First-principles data

r2SCAN shifted to the HSE06 gap gives Ba2TaO3N [Cmcm] an index of refraction along a at a wavelength of 589 nm of 2.24, a refractive index along the b axis at 589 nm of 2.36 and a nc(589 nm) of 2.72.
r2SCAN+rVV10 shifted to the HSE06 gap gives NaCl5 [Cm, no. 8] a n(589 nm) at 39° from c of 1.54, a refractive index along the b axis at 589 nm of 1.62 and a real part of the refractive index at 589 nm with the electric field 45° off the a axis of 2.45.
r2SCAN+U shifted to the HSE06 gap gives Ra2GdCu2CoO7 [Pmmm, no. 47] an index of refraction along a at a wavelength of 589 nm of 3.15, a refractive index along the b axis at 589 nm of 3.52 and a nc(589 nm) of 2.55.
r2SCAN+rVV10 shifted to the HSE06 gap gives (C4H4N2)(C2I2F4) [P-1, no. 2] a n(589 nm) at 58° from c of 1.59, a RI at 589 nm (vibration direction 27° from b) of 1.76 and a n(589 nm) at 32° from c of 2.09.
r2SCAN shifted to the HSE06 gap predicts that InGaSnO5 [P2/m, no. 10] has a real part of the refractive index at 589 nm with the electric field 38° off the a axis of 1.89, a n(589 nm) at 48° from c of 1.90 and a refractive index along the b axis at 589 nm of 1.95.
Experiment gives CO2 (cubic) a refractive index of 1.4 (at 589 nm, solid CO2). Experiment gives CO2 (solid, Pa-3) a refractive index of 1.41 (at 589 nm). r2SCAN+rVV10 shifted to the HSE06 gap gives CO2 [P42/mnm] a n⊥c (λ = 589 nm) of 1.60 and a nc(589 nm) of 1.34.
r2SCAN+U shifted to the HSE06 gap predicts that Nd3Ti3O8Se2 [P2_1/m, no. 11] has a n(589 nm) at 50° from c of 2.41, a real part of the refractive index at 589 nm with the electric field 26° off the a axis of 2.63 and a RI at 589 nm (vibration direction 17° from b) of 2.68.
r2SCAN+rVV10 shifted to the HSE06 gap gives C8H18BBr2NO2 [P-1, no. 2] a real part of the refractive index at 589 nm with the electric field 51° off the a axis of 1.61, a RI at 589 nm (vibration direction 36° from b) of 1.64 and a real part of the refractive index at 589 nm with the electric field 40° off the a axis of 1.65.
r2SCAN+rVV10 shifted to the HSE06 gap gives Gd2GeI2 [P-3m1, no. 164] a n⊥c (λ = 589 nm) of 2.05 and a nc(589 nm) of 3.37.
r2SCAN shifted to the HSE06 gap gives RhGeS [P2_1, no. 4] a n(589 nm) at 23° from c of 4.36, a refractive index along the b axis at 589 nm of 4.81 and a real part of the refractive index at 589 nm with the electric field 47° off the a axis of 5.00.
r2SCAN+rVV10 shifted to the HSE06 gap gives CrPTeS3 [C2/m] a nc(589 nm) of 2.76, a RI at 589 nm (vibration direction 3° from b) of 3.42 and a n (λ = 589 nm, E nearly ⊥ bc) of 3.74.
r2SCAN shifted to the HSE06 gap predicts that Ti3TeO8 [P1, no. 1] has a RI at 589 nm (vibration direction 45° from b) of 1.82, a n(589 nm) at 42° from c of 1.88 and a real part of the refractive index at 589 nm with the electric field 48° off the a axis of 2.01.